r2SCAN predicts that Ni4B3 on a GaN(10-10) substrate has a γ_int of 1.72 J m⁻².
r2SCAN+rVV10 gives Cu3Au(111) deposited on scheelite-structured PbWO4(101) (remark: this method failed a lab check: a work of adhesion's change between two substrates) an ideal work of separation of 0.59 J m⁻², a work of adhesion (capped at twice the metal surface energy) of 0.59 J m⁻² and a wetting angle of 130 deg.